wurtzite AlN (P63mc), O on N's site next to a vacancy of N, charge -2 by r²SCAN (remark: such values missed their lab check, which had only other elements) -> initial-state Al 2p BE shift vs. pristine bulk (one atom, 1.1 Å from defect center) -1.73 eV, initial-state Al 2p BE shift vs. pristine bulk (one atom, 1.7 Å from defect center) -0.53 eV, Al 2p binding-energy shift from the defect-free crystal in the initial-state approximation (average of 2 atoms 2.4 Å from the defect center) -1.39 eV, Al 2p binding-energy shift from the defect-free crystal in the initial-state approximation (average of 2 atoms 2.9 Å from the defect center) -0.40 eV, initial-state Al 2p BE shift vs. pristine bulk (one atom, 3.4 Å from defect center) -1.40 eV, initial-state Al 2p BE shift vs. pristine bulk (one atom, 4.2 Å from defect center) -0.60 eV